We ran r2SCAN+rVV10 on a (111) slab in vacuum with 5 cation layers cut from bulk rhombohedral HfO2 (space group R3) (planes indexed in a 5.1 Å × 5.1 Å × 5.1 Å cell, F⁻ adsorbates (positive face) and O-site F (negative face), each at a coverage of 1 per 44 Å² cell) (remark: not checked against measurements; it may have no barrier to the lower form; only metastable) and found that its ⟨M–F⟩ bond length of 2-coordinated F at the negative polar (P⁻) termination is 2.15 Å, its mean Bader charge on F atoms coordinated to 2 cations on the negatively poled surface is -0.77 e, its ⟨M–O⟩ bond length of 2-coordinated O at the negative polar (P⁻) termination is 2.00 Å, its mean Bader charge on O atoms coordinated to 2 cations on the negatively poled surface is -1.27 e, its ⟨M–O⟩ bond length of 3-coordinated O at the negative polar (P⁻) termination is 2.13 Å and its mean Bader charge on O atoms coordinated to 3 cations on the negatively poled surface is -1.33 e.
We ran r2SCAN+rVV10 on an isolated slab with 8 metal-atom layers built from bulk ferroelectric Pca21 ZrO2 in the (001) orientation (c-axis polarization, per 27 Å² cell: 1 extra F⁻ on the positive side, 1 F in place of O on the negative side) (remark: not checked against measurements) and found that its ⟨dM–F⟩ for μ_2-F at the positive polar surface is 2.25 Å, its average Bader charge on F atoms bonded to 2 cations at the positively polarized surface is -0.79 e, its ⟨dM–O⟩ for μ_2-O at the positive polar surface is 2.02 Å, its average Bader charge on O atoms bonded to 2 cations at the positively polarized surface is -1.29 e, its ⟨dM–O⟩ for μ_3-O at the positive polar surface is 2.17 Å and its average Bader charge on O atoms bonded to 3 cations at the positively polarized surface is -1.26 e.
We ran r2SCAN+rVV10 on a free-standing (111) film of 5 cation layers cut from polar orthorhombic (Pca21) Hf0.5Zr0.5O2 (polar axis c, Hf and Zr in alternate planes, with 4 × (O replaced by 2 F) on each face per 45 Å² cell) (remark: not checked against measurements) and found that its mean bond length of F bound to 2 cations (inside the film) is 2.21 Å, its mean Bader charge of F bound to 2 cations (inside the film) is -0.79 e, its mean bond length of F bound to 3 cations (inside the film) is 2.30 Å and its mean Bader charge of F bound to 3 cations (inside the film) is -0.78 e.